Computed values

- polar orthorhombic HfO2 in Pca2_1, C on the O site neighboring C on the O site (CO–CO), charge -1, spin 1/2, on the O site with 4 Hf at a mean 2.18 Å and the O site with 4 Hf at a mean 2.18 Å, about C1 symmetry, nucleus: Hf with 5 O at 2.07 to 2.22 Å and 2 C at 2.14 to 2.18 Å, 2.18 Å from the atom with the most spin: PBEsol on HSE06 geometries (remark: hardly checked against measurements for such a metal; the electron may be partly the host's own; the orbital term is left out, and may be large; the isotropic part lacks core polarization) isotropic component of the ¹⁷⁷Hf hyperfine tensor -9.55 MHz, ¹⁷⁷Hf dipolar HFC A_dip (A∥ = A_iso + 2A_dip) 0.39 MHz